Simulation summary

In₂ZnSeS₃ in P2/m
functional: r²SCAN+rVV10
modulus of rigidity: 21 GPa
E-modulus: 54 GPa

Tl2HgS2 in P-1
functional: r²SCAN+rVV10
modulus of rigidity: 7 GPa
E-modulus: 19 GPa

CaIr4Sn2Sb10 in P1
functional: DFT (r2SCAN)
modulus of rigidity: 60 GPa
E-modulus: 152 GPa

ReNa₄O₅ in P1̄
functional: DFT (r2SCAN)
modulus of rigidity: 47 GPa
E-modulus: 116 GPa

Y3Te2Se in P-3m1
functional: DFT (r2SCAN)
modulus of rigidity: 29 GPa
E-modulus: 76 GPa

Bi₂AsS₂ in C2/m
functional: r²SCAN+rVV10
modulus of rigidity: 23 GPa
E-modulus: 57 GPa

Ta₂Hf₂N₃ in I4/mmm
functional: DFT (PBEsol)
modulus of rigidity: 152 GPa
E-modulus: 387 GPa

MoTaKO₆ in P3
functional: DFT (r2SCAN)
modulus of rigidity: 24 GPa
E-modulus: 63 GPa

NbTiO₄ in C2/c
functional: r²SCAN+U
modulus of rigidity: 46 GPa
E-modulus: 128 GPa

Ca2AgAuTi4O12 in P42/nmc
functional: DFT (r2SCAN)
modulus of rigidity: 108 GPa
E-modulus: 274 GPa

Ta₃Ti in Pm3̄n
functional: DFT (r2SCAN)
modulus of rigidity: 45 GPa
E-modulus: 124 GPa

TaMg₆O₈ in Cmme
functional: DFT (r2SCAN)
modulus of rigidity: 93 GPa
E-modulus: 234 GPa